Simulation summary

Co2NiSi6 (Immm) by PBE -> largest Ni–ligand distance in the first coordination shell 2.350 Å
lead zirconium tin oxide (Pb$_2$ZrSnO$_6$) (Amm2), (100) plane strained biaxially by -2.25%, remaining dimensions unchanged by PBEsol -> average nearest-neighbor distance ⟨d$_{NN}$⟩ 2.114 Å, shortest center-to-vertex distance in the O coordination polyhedron 1.972 Å, largest O–ligand distance in the first coordination shell 2.113 Å
SnZnS2, sheet, on the lattice of SnZnSe2 by PBE0@PBE -> calculated band gap E$_g$ 2.51 eV
Ba1 O1 Sr1 Te1 (P4/mmm) by MACE-MPA-0+D3(BJ) (machine-learned potential) (remark: without LO-TO splitting) -> top zone-centre optical mode 181 cm⁻¹
TiRh$_3$ intermetallic (Pm$\bar{3}$m) by r²SCAN (remark: doubtful: it includes the strain energy of another functional's geometry) -> enthalpy of formation -0.66 eV/atom
Sb2PAs (P-4m2) by PBE -> density of states within about 0.2 eV of the Fermi energy 0.406 states/eV per atom, average Fermi velocity 7.176 10⁵ m/s
β-trigermanium tetranitride (P6$_3$/m), uniaxial strain ∥ [0001]: +1.6% by HSE06@PBE -> calculated E$_g$^dir 3.236 eV
beryllium zinc sulfide (BeZn$_3$S$_4$) (P3m1) by SCAN -> conduction-band effective mass 0.24 m₀